Simulation summary

r²SCAN+rVV10 predicts that Au2CdZn (space group Fm-3m, no. 225) has a mean atomic volume of 17.0 Å³/atom.
DFT-r2SCAN gives Rh3Si (space group Pmma, no. 51) a density of 10.42 g/cm³, an atomization energy per atom of 5.56 eV/atom and a density of states at the Fermi energy of 1.047 per eV per atom.
r²SCAN+rVV10 predicts that HfCo2Bi (space group Fm-3m, no. 225) has a largest atomic magnetic moment of 1.43 μB, a saturation magnetisation μ_0M_s of 0.47 T, an unsigned degree of spin polarisation at EF of 16 % and an energy of the lowest non-ferromagnetic order relative to the ferromagnetic state of 65 meV per magnetic atom.
r²SCAN+U+rVV10 predicts that FeRhO2(SO4) (space group P-1, no. 2) has a density of 4.80 g/cm³ and an E_compound − E_competing phases of 124 meV per atom.
r²SCAN+U predicts that TiRuIrO6 (space group P4_2nm, no. 102) has a ΔHf of -1.83 eV/atom.
DFT-r2SCAN predicts that Sc2Si (space group R-3, no. 148) (remark: the magnetic order is undecided) has a total magnetic moment per atom of 0.09 μB/atom.
DFT-r2SCAN gives Ba3MnIr3O14 (space group Cm, no. 8) a ΔHf of -1.43 eV/atom.
DFT-r2SCAN gives Ni5H4 (space group R-3m, no. 166) a mean atomic volume of 6.7 Å³/atom.
DFT-r2SCAN gives TaMn2Fe6 (space group I4_1/amd, no. 141) a computed band-gap energy of 0.00 eV.
DFT-r2SCAN gives Y2CoNi (space group I4_1md, no. 109) a density of 5.93 g/cm³, an E_compound − E_competing phases of 43 meV per atom, an atomization energy per atom of 4.61 eV/atom and a density of states at the Fermi energy of 0.71 per eV per atom.
r²SCAN+rVV10 predicts that CdAl3Sb5 (space group Pna21) has a density of 4.74 g/cm³, an E_compound − E_competing phases of 32 meV per atom and an atomization energy per atom of 3.09 eV/atom.
DFT-r2SCAN predicts that rock-salt tantalum carbide has a G of 232 GPa and an elastic modulus of 567 GPa. When it is measured, the shear modulus is 220 GPa (B1, 300 K) and the Young's modulus is 560 GPa.